{"formula": "bare β-Si3N4(10-10)", "case": "surface N atom (bonded to 2 Si, and to C of the adsorbate; level with the adsorbate-free surface's top heavy atom; one of 2 alike) beside intact adsorbed CO, coverage 0.76 per nm²", "xc": "r2SCAN+rVV10", "remark": "a bond of the surface opens", "shortest bond length N-Si [Å]": 1.71, "longest bond length N-Si [Å]": 1.76, "bond length N-C (to the adsorbate) [Å]": 1.44}